Compound  Theory  Remark  Result
a single Mo adatom on W(110) with Mg in a quarter of its top layer  transition-state theory on r2SCAN+rVV10  not checked against measurements; the added element's arrangement is assumed  jump rate per path along the easiest diffusion direction at 25 °C 1.4e-23 s⁻¹; jump rate per path along the easiest diffusion direction at 100 °C 2.4e-16 s⁻¹; jump rate per path along the easiest diffusion direction at 250 °C 4.4e-08 s⁻¹; jump rate per path along the easiest diffusion direction at 400 °C 0.0017 s⁻¹
single Co adatom on fcc Co(100)  transition-state theory on RPBE  the same calculation in r2SCAN+rVV10 missed its lab check on barriers  jump rate per path along the easiest diffusion direction at 25 °C 10 s⁻¹; jump rate per path along the easiest diffusion direction at 100 °C 2200 s⁻¹; jump rate per path along the easiest diffusion direction at 250 °C 950000 s⁻¹; jump rate per path along the easiest diffusion direction at 400 °C 2.7e+07 s⁻¹
a single Al adatom on Ru(0001), with a full layer of H in fcc hollows  transition-state theory on r2SCAN+rVV10  this method missed its lab check on barriers  jump rate per path along the easiest diffusion direction at 25 °C 1e+07 s⁻¹; jump rate per path along the easiest diffusion direction at 100 °C 1.9e+08 s⁻¹; jump rate per path along the easiest diffusion direction at 250 °C 5.3e+09 s⁻¹; jump rate per path along the easiest diffusion direction at 400 °C 3.3e+10 s⁻¹
a single Cu adatom on Ta(110) with Au in a quarter of its top layer  transition-state theory on PBEsol with r2SCAN+rVV10's prefactor  not checked against measurements; the added element's arrangement is assumed  jump rate per path along the easiest diffusion direction at 25 °C 5600 s⁻¹; jump rate per path along the easiest diffusion direction at 100 °C 300000 s⁻¹; jump rate per path along the easiest diffusion direction at 250 °C 2.9e+07 s⁻¹; jump rate per path along the easiest diffusion direction at 400 °C 3.6e+08 s⁻¹
single Cr adatom on a MoS₂ monolayer  transition-state theory on PBEsol with r2SCAN+rVV10's prefactor  the same calculation in r2SCAN+rVV10 missed its lab check on barriers  jump rate per path along the easiest diffusion direction at 25 °C 5.7e+06 s⁻¹; jump rate per path along the easiest diffusion direction at 100 °C 8.6e+07 s⁻¹; jump rate per path along the easiest diffusion direction at 250 °C 1.9e+09 s⁻¹; jump rate per path along the easiest diffusion direction at 400 °C 1.1e+10 s⁻¹
lone Rh ad-atom directly on TiC(100), with no layer in between  transition-state theory on r2SCAN+rVV10  this method missed its lab check on barriers  jump rate per path along the easiest diffusion direction at 25 °C 4.7e+07 s⁻¹; jump rate per path along the easiest diffusion direction at 100 °C 4.6e+08 s⁻¹; jump rate per path along the easiest diffusion direction at 250 °C 6.3e+09 s⁻¹; jump rate per path along the easiest diffusion direction at 400 °C 2.7e+10 s⁻¹
lone ruthenium adatom on a pseudomorphic Ni monolayer film on Cu(111)  transition-state theory on r2SCAN+rVV10 with PBEsol's prefactor  not checked against measurements; the added element's arrangement is assumed; only a scale, as the barrier is under 3 kT  jump rate per path along the easiest diffusion direction at 250 °C 2.7e+11 s⁻¹; jump rate per path along the easiest diffusion direction at 400 °C 4.6e+11 s⁻¹
isolated Cu atom on TiN(111) precovered with 1 ML of NH at the next-layer N positions  transition-state theory on RPBE  the same calculation in r2SCAN+rVV10 missed its lab check on barriers; an idealized termination; the prefactor is assumed, and may be tenfold off  jump rate per path along the easiest diffusion direction at 25 °C 4600 s⁻¹; jump rate per path along the easiest diffusion direction at 100 °C 400000 s⁻¹; jump rate per path along the easiest diffusion direction at 250 °C 6.8e+07 s⁻¹; jump rate per path along the easiest diffusion direction at 400 °C 1.3e+09 s⁻¹
a single Mo adatom on bare β-Mo2N(001)  transition-state theory on RPBE with rev-vdW-DF2's prefactor  the same calculation in r2SCAN+rVV10 missed its lab check on barriers; the adatom is metastable, as it's lower once it enters or rearranges the surface  jump rate per path along the easiest diffusion direction at 25 °C 150 s⁻¹; jump rate per path along the easiest diffusion direction at 100 °C 16000 s⁻¹; jump rate per path along the easiest diffusion direction at 250 °C 3.2e+06 s⁻¹; jump rate per path along the easiest diffusion direction at 400 °C 6.1e+07 s⁻¹
single Cu adatom on a MoTe₂ monolayer  transition-state theory on PBEsol with r2SCAN+rVV10's prefactor  the same calculation in r2SCAN+rVV10 missed its lab check on barriers  jump rate per path along the easiest diffusion direction at 25 °C 1.5e+07 s⁻¹; jump rate per path along the easiest diffusion direction at 100 °C 1.9e+08 s⁻¹; jump rate per path along the easiest diffusion direction at 250 °C 3.7e+09 s⁻¹; jump rate per path along the easiest diffusion direction at 400 °C 1.9e+10 s⁻¹
single Ga_ad on bare, dimerized Si(100) (buckled, p(2×2))  transition-state theory on PBEsol with r2SCAN+rVV10's prefactor  the same calculation in r2SCAN+rVV10 missed its lab check on barriers; the search for paths was incomplete; a saddle lies slightly off the traced path  jump rate per path along the easiest diffusion direction at 25 °C 260000 s⁻¹; jump rate per path along the easiest diffusion direction at 100 °C 7.4e+06 s⁻¹; jump rate per path along the easiest diffusion direction at 250 °C 3.3e+08 s⁻¹; jump rate per path along the easiest diffusion direction at 400 °C 2.7e+09 s⁻¹
a single Cu adatom on Mo(110) with Ni in a quarter of its top layer  transition-state theory on RPBE with r2SCAN+rVV10's prefactor  not checked against measurements; the added element's arrangement is assumed  jump rate per path along the easiest diffusion direction at 25 °C 800000 s⁻¹; jump rate per path along the easiest diffusion direction at 100 °C 1.7e+07 s⁻¹; jump rate per path along the easiest diffusion direction at 250 °C 5.2e+08 s⁻¹; jump rate per path along the easiest diffusion direction at 400 °C 3.5e+09 s⁻¹
lone Mn ad-atom directly on AlN(101̄0), with no layer in between  transition-state theory on HSE06//r2SCAN+rVV10 with r2SCAN+rVV10's prefactor  the same calculation in r2SCAN+rVV10 missed its lab check on barriers  jump rate per path along the easiest diffusion direction at 25 °C 660000 s⁻¹; jump rate per path along the easiest diffusion direction at 100 °C 1.4e+07 s⁻¹; jump rate per path along the easiest diffusion direction at 250 °C 4.5e+08 s⁻¹; jump rate per path along the easiest diffusion direction at 400 °C 3.1e+09 s⁻¹
Cu adatom on Rh(111)  transition-state theory on PBEsol  the same calculation in r2SCAN+rVV10 missed its lab check on barriers  jump rate per path along the easiest diffusion direction at 25 °C 1.8e+10 s⁻¹; jump rate per path along the easiest diffusion direction at 100 °C 4.6e+10 s⁻¹
lone Cu ad-atom directly on MgO(100), with no layer in between  transition-state theory on PBEsol with r2SCAN+rVV10's prefactor  the same calculation in r2SCAN+rVV10 missed its lab check on barriers  jump rate per path along the easiest diffusion direction at 25 °C 2200 s⁻¹; jump rate per path along the easiest diffusion direction at 100 °C 140000 s⁻¹; jump rate per path along the easiest diffusion direction at 250 °C 1.5e+07 s⁻¹; jump rate per path along the easiest diffusion direction at 400 °C 2e+08 s⁻¹
a single Au adatom on monolayer WSe2  transition-state theory on r2SCAN+rVV10  this method missed its lab check on barriers; the prefactor is assumed, and may be tenfold off; only a scale, as the barrier is under 3 kT  jump rate per path along the easiest diffusion direction at 25 °C 3.6e+12 s⁻¹; jump rate per path along the easiest diffusion direction at 100 °C 5e+12 s⁻¹; jump rate per path along the easiest diffusion direction at 250 °C 8e+12 s⁻¹; jump rate per path along the easiest diffusion direction at 400 °C 1.1e+13 s⁻¹
a single Al adatom on bare NiAl(110)  transition-state theory on RPBE with r2SCAN+rVV10's prefactor  the same calculation in r2SCAN+rVV10 missed its lab check on barriers; the prefactor is assumed, and may be tenfold off  jump rate per path along the easiest diffusion direction at 25 °C 3.5e+08 s⁻¹; jump rate per path along the easiest diffusion direction at 100 °C 2.3e+09 s⁻¹; jump rate per path along the easiest diffusion direction at 250 °C 2e+10 s⁻¹; jump rate per path along the easiest diffusion direction at 400 °C 6.4e+10 s⁻¹
a single Zn adatom on bare θ-TaN(0001), ending in Ta  transition-state theory on RPBE with rev-vdW-DF2's prefactor  the same calculation in r2SCAN+rVV10 missed its lab check on barriers  jump rate per path along the easiest diffusion direction at 25 °C 8.2e+08 s⁻¹; jump rate per path along the easiest diffusion direction at 100 °C 4.2e+09 s⁻¹; jump rate per path along the easiest diffusion direction at 250 °C 2.6e+10 s⁻¹; jump rate per path along the easiest diffusion direction at 400 °C 7.3e+10 s⁻¹
single Pt adatom on Pt(111) with the in-plane lattice compressed by 1.5% in both directions  transition-state theory on PBEsol with r2SCAN+rVV10's prefactor  not checked against measurements  jump rate per path along the easiest diffusion direction at 25 °C 1.1e+07 s⁻¹; jump rate per path along the easiest diffusion direction at 100 °C 1.2e+08 s⁻¹; jump rate per path along the easiest diffusion direction at 250 °C 2e+09 s⁻¹; jump rate per path along the easiest diffusion direction at 400 °C 9.4e+09 s⁻¹
Co adatom on Au(111)  transition-state theory on r2SCAN+rVV10  this method missed its lab check on barriers  jump rate per path along the easiest diffusion direction at 25 °C 5.7e+10 s⁻¹; jump rate per path along the easiest diffusion direction at 100 °C 1.3e+11 s⁻¹